{"formula": "Mo3WO8", "sg": "Pm-3m", "xc": "LDA", "remark": "doubtful: it includes the strain energy of another functional's geometry", "mixing enthalpy with respect to Fm-3m MoO2 and Fm-3m WO2 [meV/atom]": -10.39}